Computed values

Cd₄S₃Se (R3̄m, rhombohedral), P = 1.5 GPa / DFT-PBE / volume 21.1 Å³ per atom
La₂FeNiO₆ (P2₁/c, monoclinic) / DFT-r2SCAN / largest spin moment on one atom 3.770 μB
LuGa₂AlO₆ (R3, rhombohedral) / MACE-MPA-0+D3(BJ) (machine-learned potential) (remark: without LO-TO splitting) / top optical phonon 683 cm⁻¹
Bi2STe2, sheet / HSE03 (remark: doubtful) / ionization potential 6.49 eV
barium plumbate (BaPbO₃) (Imma, orthorhombic) / SevenNet-l3i5 (machine-learned potential) / energy of formation -1.70 eV per atom
HfAu (Pm3̄m, cubic), cell parameters taken from HfCu / MACE-MPA-0 (machine-learned potential) / elastic constant C11 265.7 GPa / elastic constant C12 277.9 GPa / elastic constant C44 142.7 GPa
lanthanum silver oxysulfide (LaAgOS) (P3m1, trigonal) / DFT-PBEsol / lattice constant a 4.135 Å / lattice constant c 5.783 Å / density 5.718 g/cm³ / mean distance to the nearest neighbour 2.393 Å / shortest distance from Ag to its first shell of neighbours 2.399 Å / longest distance from Ag to its first shell of neighbours 2.665 Å [observed: LaAgOS (P4/nmm): density 6.3 g/cm³ (directly measured, not from X-ray cell, measured density)]
AlBAs2 (R3m) / DFT-PBEsol / volume 18.2 Å³ per atom
Zn₄S₃Se (P3m1, trigonal), -1% isotropic strain within the (0001) plane / DFT-PBE / mean electron mass 0.15 electron masses
MgZn₅O₆ (Cm, monoclinic), -2% [100] uniaxial strain / MACE-MPA-0 (machine-learned potential) / volume 12.3 Å³ per atom
Al4TeSe2S, sheet, +4% uniaxial strain in its plane, at right angles to a shortest lattice vector, other dimensions held / PBE0@PBE (remark: doubtful) / electron affinity 3.33 eV
Ge₅Si₆C₅ (Cm, monoclinic) / DFT (LDA) / energy of formation 0.46 eV per atom